atomic Cl adsorbed on bare TaC(100), coverage 0.78 per nm²; r²SCAN+rVV10; shortest bond from adsorbate Cl to surface Ta 2.40 Å
InCl3(ads) on bare cubic-phase TaN(100), distorted, not dissociated, surface concentration 0.65E14 cm-2; r²SCAN+rVV10 (remark: partly dissociated, with a bond stretched by over 18%; the thin slab distorts; the surface is metastable, as it has a lower form; at best metastable, as a reacted form is lower in r2SCAN+rVV10); shortest bond from adsorbate Cl to surface Ta 2.48 Å; largest change in In-Cl bond length on adsorption 0.556 Å